First-principles data

At the r²SCAN level, Hf4CrNi3As4 [Pm] shows a ρ of 11.24 g cm⁻³, a ΔE vs. competing phases of 59 meV atom⁻¹, a cohesive energy of 5.32 eV atom⁻¹ and a DOS(EF) of 0.43 per eV per atom.
At the r²SCAN level, hexagonal Zr3BN5 [P-6] shows a V/N of 12.9 Å³ per atom.
At the r2SCAN+DMFT at 600 K with J = 0.7 eV and a fixed double counting, paramagnetic level, monoclinic ScHf2TiFe4Sn4 [Pm] (j: 0.7, double counting: fixed, bands: r2scan, kelvin: 600) shows a DMFT bandgap Eg in the PM phase of 0.0 eV, a largest long-lived local moment of the paramagnet along a single axis from dynamical mean-field theory of 0.97 Bohr magnetons and a maximum root-mean-square z component of the instantaneous local moment in DMFT of 1.96 Bohr magnetons.
According to r²SCAN, W6TcSi2 [I4/mmm] has a bulk modulus of 294 GPa.
At the r2SCAN+rVV10 level, orthorhombic Sb(BF4)F4 [Cmcm] shows a G of 9 GPa and a modulus of elasticity in tension of 22 GPa.
At the r2SCAN+rVV10 level, cubic CsBaBi [F-43m] shows a G of 5 GPa and a modulus of elasticity in tension of 14 GPa.
Measurements on CsAu (CsCl type, Pm-3m) find an optical gap of 2.6 eV (298 K). According to HSE06, tetragonal cesium auride [I4_1/acd] has a calculated band gap Eg of 1.26 eV.
Experiment gives VO2 (monoclinic M1, P21/c) an optical gap of 0.6 eV (insulating phase). According to HSE06, VO2 [Cmcm] has a calculated band gap Eg of 2.20 eV.